Formula, Symmetry, Case, Theory, Remark, Result
H3O⁺-assisted cleavage of the Zr–N bond in ZrF3-NHZr(OH)3 (a model cluster for the oxidized zirconium nitride surface) by HF in water, -, "with 3 extra waters treated explicitly, 1 mol L⁻¹ preassembled etchant, metal first coordinates the incoming group", PBE0-D3(BJ)/SMD//B3LYP-D4, "this method missed its lab check; includes the metal's uptake of water; the metal may hold too few waters; forms with a further bridge, which can be much lower, were left out", "ΔG of the reactant complex vs. separated reactants (25 °C) -170.5 kJ mol⁻¹; Gibbs free energy of the first transition state (Zr-F bond formation) relative to the separated reactants at 25 °C -139.4 kJ mol⁻¹; G_rel of the intermediate after coordination of a new non-water ligand to the metal and before bond cleavage (25 °C, reference: separated reactants) -206.1 kJ mol⁻¹; ΔG(TS2, Zr–N cleavage + H transfer) vs. separated reactants at 25 °C -147.1 kJ mol⁻¹; product-complex free energy at 25 °C, referenced to the free reactants -248.8 kJ mol⁻¹"
quartz (SiO2), P3221, "As_Si-Vac_O, net magnetization 1 μB (q = 0), 0 μB (q = -1)", HISS, this method missed its lab check, (0/1-) defect level above the top of the valence band 6.20 eV; (0/1-) defect level below the bottom of the conduction band 2.78 eV
gaseous SiOBr2, -, name: dibromooxosilicon, CCSD(T)//ωB97X-D3(BJ), not checked against measurements, EA_v 0.56 eV; adiabatic electron affinity Eea 1.96 eV; vertical detachment energy of the anion 3.09 eV
breakup of the free negative ion SiH2BrI⁻ into SiHBrI⁻ and H fragments, -, -, ωB97M-V//ωB97X-D3(BJ), not checked against measurements, D(0 K) 1.90 eV
"aqueous reaction SiF3-NHSiH3 + H2PO4⁻ (Si–N scission, SiN_x cluster model)", -, "3 extra explicit H2O, [etchant] = 1 M, associative pathway", ωB97M-V/SMD//B3LYP-D4, this method missed its lab check, electronic energy of the reactant complex relative to the isolated reactants -36.1 kJ mol⁻¹; electronic energy of the first saddle point (Si–O bond formation) measured from the separated reactants -32.6 kJ mol⁻¹; electronic energy ΔE of the first intermediate (an adduct) with the separated reactants as zero -82.7 kJ mol⁻¹; electronic energy of TS2 (2 H transfers) relative to the separated reactants -38.7 kJ mol⁻¹; electronic energy ΔE of intermediate 2 (adduct) referenced to the free reactants -80.8 kJ mol⁻¹; electronic energy of the third transition state relative to the separated reactants (Si-O forms and H transfer) -60.0 kJ/mol
[Ni(CH3S)(H2O)5]+ in water, -, "octahedral, triplet, ligand bound by 1 thiol S; ligand, in any protonation state: methanethiolate", B3LYP-D4/C-PCM with 12 explicit outer waters, -, mean bond length from Ni to the ligand's thiol S 2.422 Å; average nickel–water bond length 2.136 Å; H-bond count with outer waters (solute as donor) 10; number of HOH···solute hydrogen bonds from the outer waters 6
orthorhombic Si2N2O, Cmc21, "Al_Si-Vac_N, spin-1/2 center with charge +1 and roughly C1 symmetry", HSE06, this charge is never the stable one; not fully relaxed, combined contribution of all aluminum atoms to the net spin magnetisation 0.02 electrons; combined contribution of all nitrogen atoms to the net spin magnetisation 0.24 electrons; combined contribution of all oxygen atoms to the net spin magnetisation 0.09 electrons; combined contribution of all silicon atoms to the net spin magnetisation 0.66 electrons
electron ionization of gaseous WF5(NH2) with neutral loss of WF5 to leave NH2⁺ and 2 free electrons, -, -, PBE0-D3(BJ)//ωB97X-D3(BJ), not checked against measurements, thermochemical threshold at 0 K 14.41 eV
gas-phase dissociation Mo(NtBu)H2⁺ → MoH2⁺ (rearranged) + NtBu, -, -, ωB97M-V//ωB97X-D3(BJ), "not checked against measurements; unsure, as CCSD(T) disagrees", D(0 K) 4.54 eV
the reaction SiClCH3* → CH3* + SiCl* on Ru/Si-terminated CsCl-type RuSi(110), -, -, RPBE//rev-vdW-DF2, -, transition-state energy relative to the adsorbed reactant 1.19 eV
wet-etch step in which aqueous OH⁻ breaks the Si-O bond of the SiGe oxide model SiF3-OGe(OH)3, -, "3 extra explicit H2O, [etchant] = 1 M, associative pathway", LC-ωPBE-D3(BJ)/SMD//B3LYP-D4, this method missed its lab check, "ΔG of the reactant complex vs. separated reactants (25 °C) -15.4 kJ mol⁻¹; ΔG at 25 °C from the separated reactants to the first transition state (Si–O bond formation with hydrogen transfer) 1.6 kJ mol⁻¹; Gibbs energy change from the separated reactants to the first intermediate (adduct) at 25 °C -82.3 kJ mol⁻¹; ΔG‡(TS2) with respect to the separated reactants for Si–O bond formation at 25 °C -45.2 kJ mol⁻¹; relative Gibbs energy of the adduct INT2 (25 °C, separated reactants as zero) -47.5 kJ mol⁻¹; ΔG(TS3, 3 H transfers) vs. separated reactants at 25 °C -25.7 kJ mol⁻¹"
InMe3 adsorbed on a free monolayer of WS2, -, "coverage 0.72 per nm², intact", r²SCAN+rVV10, -, "E_def,surf 0.00 eV; energy cost of distorting the adsorbate from its free geometry to its adsorbed geometry 0.04 eV; E_int between the deformed adsorbate and surface -0.60 eV; non-local dispersion part of the adsorption energy -0.37 eV"